Crystal & Symmetry & Case & Method & Remark & Substitution energy [eV] \\
\hline
delafossite LaCuO2 & R-3m & Nb_Cu center, site fraction 1/8 & BLYP & doubtful: it includes the strain energy of another functional's geometry & 1.38 \\
Ti5Se4 & I4/m & Mg_Ti center (12-fold site), site fraction 1/15 & optB88-vdW & doubtful: it includes the strain energy of another functional's geometry & 1.39 \\
Ti2FePt2CuAl2 & P-4m2 & Ni_Cu center, site fraction 1/4 & r²SCAN & - & -0.36 \\
Ta5Al3 & Cmmm & Si substituting for Al (next to 4 Al and 8 Ta), 1 in 12 & LDA & doubtful: it includes the strain energy of another functional's geometry & -0.34 \\
ilmenite CdSnO3 & R-3 & Cu substituting for Cd, 1 in 8 & r²SCAN & - & 2.41 \\
Pt3Si & Pnma & Co substituting for Pt (site 2 of 2), 1 in 24 & MACE-MPA-0 (machine-learned potential) & - & 0.59 \\
TaMo2B2 & P4/mbm & C substituting for B, 1 in 12 & r²SCAN & - & 2.13 \\
Ag2HgSnTe4 & I-42m & Cd_Hg center, site fraction 1/4 & LDA & doubtful: it includes the strain energy of another functional's geometry & -0.37 \\
Sc2RuZn4 & P4/nmm & Ga_Zn center, site fraction 1/16 & BEEF-vdW & doubtful: it includes the strain energy of another functional's geometry & -0.35 \\
Hf3Co4Ge4 & C2/m & Ti_Hf center (6-fold site), site fraction 1/9 & r²SCAN & - & 0.41 \\
Ba2RhBiN & P4/mmm & O_N center, site fraction 1/6 & PBEsol & - & -2.41 \\
InSn2Br5 & Fmmm & Zn_In center, site fraction 1/4 & PBEsol & doubtful: the cell's symmetry or starting geometry may have kept it from a lower structure & 1.92 \\
Mg2C3 & C2/m & P_C center (5-fold site), site fraction 1/24 & PBEsol & doubtful: the cell isn't fully relaxed & 0.93 \\
NbOBr2 & - & Sb substituting for Nb in a sheet, 1 in 8 & LDA & doubtful: it includes the strain energy of another functional's geometry & 4.66 \\
perovskite YGaO3 & Pnma & S_O center (4-fold site), site fraction 1/24 & PBEsol & - & 4.39 \\
K5LiSb2 & R-3m & Mg_Li center, site fraction 1/4 & PBEsol & doubtful & 0.90 \\
Zr5NbCN5 & P4/mmm & Sb_Nb center, site fraction 1/4 & HSE06 & - & 5.61 \\
A15 Mo3Ge & Pm-3n & Mg substituting for Ge, 1 in 8 & HSE06 & - & 1.47 \\
TaSn4S7Se3 & P3m1 & In_Sn center (site 3 of 4), site fraction 1/12 & r2SCAN+SOC & doubtful: it includes the strain energy of another functional's geometry & 0.13 \\
TaMnB4 & P6/mmm & Cu_Mn center, site fraction 1/8 & LDA & doubtful: it includes the strain energy of another functional's geometry & 2.01 \\
SrMnP & P4/nmm & Re_Mn center, site fraction 1/8 & PBEsol & - & 0.73 \\
CsCl-type RuAl & - & Pd_Ru center, site fraction 1/16 & SCAN+rVV10 & doubtful: it includes the strain energy of another functional's geometry & -1.03 \\
Ti4IrCo & P4/mmm & Mg substituting for Ti (next to 4 Co, 1 Ir and 9 Ti), 1 in 16 & MACE-MPA-0 (machine-learned potential) & - & 1.04 \\
Ga2PAs & P1 & Sn_Ga center (site 3 of 4), biaxially strained by +2% in the (010) plane ({110} in cubic notation), substituted fraction 1/16 & HSE06 & doubtful: it includes the strain energy of another functional's geometry & 2.04 \\